DFT results

Task: estimate the r²SCAN result for V4Mn2O9F3 in Amm2.
Answer: net spin moment 0.72 Bohr magnetons per atom

Q: What does PBE give for kagome FeSn (remark: not the ground state)?
A: The net spin moment is 0.93 Bohr magnetons per atom.

Task: estimate the WC result for manganese nickel gold antimonide (Mn2NiAuSb2) in R3m.
Answer: net spin moment 1.49 Bohr magnetons per atom

Q: What does PBE give for iron rhodium boride (Fe9Rh3B4) in Pm?
A: The net spin moment is 1.30 Bohr magnetons per atom.

Q: What does PBE give for barium chromium antimonide (BaCrSb2) in I4/mmm (-2.25% uniaxial deformation along [001])?
A: The net spin moment is 0.00 Bohr magnetons per atom.

Task: estimate the optB88-vdW result for tantalum niobium chromium nitride (TaNbCrN3) in Imm2.
Answer: net spin moment 0.43 Bohr magnetons per atom

Q: What does revPBE give for CsTiICl2 in P4/mmm (-2.25% uniaxial deformation along [100])?
A: The net spin moment is 0.40 Bohr magnetons per atom.

Q: What does PBE give for Fe7Ni in Im-3m?
A: The net spin moment is 2.25 Bohr magnetons per atom.

Q: What does revPBE give for the Mn-Fe-Pt compound MnFePt6 in P4/mmm?
A: The net spin moment is 1.10 Bohr magnetons per atom.

Q: What does AM05 give for the Zr-Ni compound ZrNi3 in Pm-3m (lattice parameters set to TiNi3 values)?
A: The net spin moment is 0.00 Bohr magnetons per atom.

Task: estimate the HSE03 result for Pb2FeNbO6 in P4/mmm.
Answer: net spin moment 0.50 Bohr magnetons per atom

Q: What does PBEsol give for an isolated sheet of NiIBr (biaxial in-plane strain ε = +4%)?
A: The net spin moment is 0.67 Bohr magnetons per atom.

Q: What does r²SCAN give for HfVO4 in Pc (spins alternating (001) planes)?
A: The net spin moment is 0.00 Bohr magnetons per atom.

Q: What does PBEsol give for the Co-Pd compound Co3Pd2 in I4/mmm (spins antiparallel between neighbouring (100) planes)?
A: The net spin moment is 0.00 Bohr magnetons per atom.

Task: estimate the PBE+U result for Mn5SbO8 in R-3m.
Answer: net spin moment 0.29 Bohr magnetons per atom

Task: estimate the PW91 result for FePt3 in P4/mmm.
Answer: net spin moment 0.00 Bohr magnetons per atom
Experimentally, FePt3 (disordered fcc, Fm-3m) has a saturation moment per atom of 1 μB (disordered by cold working, low temperature).